CuNiS4 (P2_1/c) / r2SCAN meta-GGA / largest atomic moment 1.20 μB / magnetisation 0.00 T / size of the spin polarisation at Fermi level 0.0 % / lead of parallel spins over the best other order -29 meV per magnetic atom
AlCu5 (P-62m) / phonons alone in r²SCAN, at 300 K / mean free path of electrons at 300 K in r2SCAN 24.3 nm
CsO6Te2Y (P2_1/c) / r2SCAN meta-GGA / density 4.90 g/cm³ / energy above competing phases 10 meV/atom / cohesive energy 4.66 eV/atom
As2CuLaZn (P3m1) / r²SCAN+rVV10 / density 6.64 g/cm³ / energy above competing phases 7 meV/atom / cohesive energy 4.08 eV/atom
F6GeHg3 (R-3m) / r2SCAN meta-GGA / net magnetic moment 0.00 μB/atom
Ag15H2Pd (I4/mmm) / r2SCAN meta-GGA / computed band gap 0.00 eV
F4GeSr (P4/nmm) / DD-r²SCANH with spin-orbit coupling / excess of the least direct gap over the band gap by DD-r2SCANH 0.00 eV
Lu2ZrH2O4 (I4/mmm) / DD-r²SCANH with spin-orbit coupling / excess of the least direct gap over the band gap by DD-r2SCANH 1.07 eV